DFT results

1. the reaction TiO(CH3CH(CH3)O)3* → TiO(CH3CH(CH3)O)2* + CH3CH(CH3)O* on N/Ti-terminated TiN(100): rev-vdW-DF2 stretched Ti-O bond length in the TS geometry (bond breaking) 3.60 angstrom, imaginary frequency of the transition state (magnitude, rigid slab) 20 1/cm, q_ads(TS), net Bader charge -1.25 e, change in forward activation energy on including zero-point energy -0.03 eV
2. reaction Ti(CH3CH(CH3)O)4* + H* → Ti(CH3CH(CH3)O)3* + CH3CH(CH3)OH* on Si/Ti-terminated Ti5Si3(0001): rev-vdW-DF2 (remark: the program warned about an electronic state; the saddle is only one stage's, and another may be higher; a much lower path may exist; DFT didn't follow the whole path) stretched Ti-O bond length in the TS geometry (bond breaking) 2.18 angstrom, O-H bond length in the transition state (forming bond) 1.29 angstrom, imaginary frequency of the transition state (magnitude, rigid slab) 1202 1/cm, q_ads(TS), net Bader charge -0.54 e, change in forward activation energy on including zero-point energy -0.09 eV